Computed values

* Co₃Pt (Pmmn): EAM (force field) VRH shear modulus G 59.74 GPa, modulus of elasticity (Hill average) 164.1 GPa, ν_VRH 0.373, vL (polycrystal) 4.737 km s⁻¹, transverse wave speed cT in a polycrystalline solid 2.130 km s⁻¹, ΘD (elastic) 314.9 K
* CuAu-type copper indium disulfide: PBEsol VRH shear modulus G 26.50 GPa, modulus of elasticity (Hill average) 71.29 GPa, C11 124.4 GPa, C12 41.57 GPa, C13 65.08 GPa, C33 97.31 GPa
* Ti₃Ag₃Pt₂ (R-3m), 1:1 superlattice: EAM (force field) VRH shear modulus G 36.58 GPa, modulus of elasticity (Hill average) 100.6 GPa, ν_VRH 0.374, vL (polycrystal) 4.113 km s⁻¹, transverse wave speed cT in a polycrystalline solid 1.843 km s⁻¹, ΘD (elastic) 243.0 K
* Ta₄VWMn₂ (P4/mmm), 1:1 superlattice: SevenNet-0 (machine-learned potential) VRH shear modulus G 39.63 GPa, modulus of elasticity (Hill average) 112.3 GPa, C11 316.6 GPa, C12 182.9 GPa, C13 187.7 GPa, C33 286.3 GPa
* Ni₂Pd₂GeSi (P4/mmm), 2:2 superlattice: MACE-MPA-0 (machine-learned potential) VRH shear modulus G 41.29 GPa, modulus of elasticity (Hill average) 112.9 GPa, C11 202.0 GPa, C12 108.5 GPa, C13 114.5 GPa, C33 191.1 GPa
* Fe2Co2PtNi (P6mm), 1 + 1 superlattice: PET-OMat-S (machine-learned potential) VRH shear modulus G 69.10 GPa, modulus of elasticity (Hill average) 177.5 GPa, highest phonon frequency at q = 0 for the cell used in the calculation 275.8 1/cm, ν_VRH 0.285, vL (polycrystal) 4.557 km s⁻¹, transverse wave speed cT in a polycrystalline solid 2.500 km s⁻¹
* Cu₃FeSe₂S₂ (P-42m), 2:2 superlattice: PBEsol VRH shear modulus G 19.75 GPa, modulus of elasticity (Hill average) 50.67 GPa, ν_VRH 0.283, vL (polycrystal) 3.575 km s⁻¹, transverse wave speed cT in a polycrystalline solid 1.966 km s⁻¹, ΘD (elastic) 244.3 K
* SrAgBi (P63mc): PET-MAD-S 1.6 (machine-learned potential) VRH shear modulus G 22.67 GPa, modulus of elasticity (Hill average) 54.44 GPa, C11 91.83 GPa, C12 34.07 GPa, C13 13.69 GPa, C33 26.17 GPa